With SevenNet-l3i5 (machine-learned potential), we obtain for CaCuSn [P4/nmm] (remark: without LO-TO splitting) an ω_max(Γ) of 157 cm^-1. With DFT-HSE06, we obtain for Au2AgPdIn2 [P-4m2] an electronic DOS in a window of about ±0.2 eV centered on the Fermi energy of 0.319 states/eV per atom, an elastic tensor component C11 of 84.23 GPa, an elastic tensor component C12 of 90.56 GPa, an elastic tensor component C13 of 75.89 GPa, an elastic tensor component C33 of 120.1 GPa and an elastic tensor component C44 of 29.23 GPa. With DFT-r2SCAN, we obtain for Ti2Si [I4/mcm] a calculated density of 4.444 g/cm³, a mean NN distance of 2.573 angstrom, a unit cell dimension a of 6.134 angstrom, a lattice parameter c of 4.919 angstrom and an average Ti-site bond length (15 nearest neighbors) of 2.978 angstrom. With DFT-HSE06, we obtain for Sc3WRu4 [P4/mmm] an electronic DOS in a window of about ±0.2 eV centered on the Fermi energy of 0.309 states/eV per atom, an arithmetic mean of the Voigt and Reuss shear moduli of 93.05 GPa, a Hill Young's modulus EH of 237.5 GPa, an elastic tensor component C11 of 330.0 GPa, an elastic tensor component C12 of 114.1 GPa and an elastic tensor component C13 of 96.08 GPa.